orthorhombic ordered PtGe₀.₂₅Si₀.₇₅ (#26) / r2SCAN / longest Ge–neighbour distance in the first coordination sphere 2.938 angstrom
orthorhombic Cu₂InNaO₄ (#38) / PBE+D3 / calculated VBM–CBM gap 0.00 eV